Computed values

DFT (PBEsol) gives TiHfSb (I4mm) a bulk modulus K of 124 GPa. WC predicts that MgTlBi (F-43m, cubic) has a bulk modulus K of 36 GPa. DFT (PBEsol) predicts that InB3P3Sb (P3m1, trigonal) has a bulk modulus K of 109 GPa. PET-OMat-S (machine-learned potential) gives Mg2NiAu4 (I4/mmm, tetragonal) a bulk modulus K of 101 GPa. DFT (PBEsol) predicts that Cs2CaGeCl6 (Fm-3m) has a bulk modulus K of 29 GPa. DFT-LDA gives MgHfAgZn (F-43m) a bulk modulus K of 113 GPa. SOGGA gives MgScAu2 (P4/mmm, tetragonal) a bulk modulus K of 100 GPa. DFT (PBEsol) predicts that YCoC2 (Amm2, orthorhombic) has a bulk modulus K of 183 GPa. DFT (PBEsol) predicts that Ti2Nb3Fe (R-3m, rhombohedral) has a bulk modulus K of 167 GPa. EAM (force field) gives MoWAu8 (Cmmm, orthorhombic) a bulk modulus K of 157 GPa. SevenNet-l3i5 (machine-learned potential) predicts that BiSO3F (P21/m, monoclinic) has a bulk modulus K of 47 GPa. DFT (PBEsol) predicts that Mg4BiAsN6 (Cm, monoclinic) has a bulk modulus K of 120 GPa.